Computed values

Q: What does HSE06 give for interstitial H near the interface of SiO2 on Si(111) (0.1 Å into the amorphous SiO2 from interface 2, bonded to 2 Si at charge +1, bonded to 1 Si at charge -1) (remark: one site in one model; this method missed its lab check)?
A: The isotropic 29Si hyperfine splitting constant of the atom bearing the most spin density, in the 0 charge state is -242.5 MHz.

Task: estimate the HSE06 result for a near-interface O vacancy in SiO2/4H-SiC(11-20) (z = 1.7 Å into a-SiO2 (z = 0 at interface 2), bonding neighbors: 2 Si) (remark: one site in one model; the defect moves or rebonds away from this site; this method missed its lab check).
Answer: isotropic 29Si hyperfine splitting constant of the atom bearing the most spin density, in the +1 charge state -567.3 MHz